| crystal | symmetry | theory | remark | directional harmonic mean hole mass ⟨1/mh*⟩⁻¹ [mₑ] |
|---|---|---|---|---|
| Ba2HfZr2O8 | C2/m | r2SCAN | doubtful | 2.675 |
| LuZnPO | C2/m | r2SCAN | - | 0.361 |